Ga₄Al₂PBi₂Sb₃ [#1] / PBEsol / ΔH_mix relative to Ga₄Al₂PSb₅ (R3) and Ga₄Al₂PBi₅ (R3): 1.885 meV/atom